Computed values

## CaAl₂CGe (P3m1, no. 156), neutral Ge-site vacancy, 30 atoms per supercell
SCAN results
N(E) within ~0.4 eV of EF: 0.249 states/eV per atom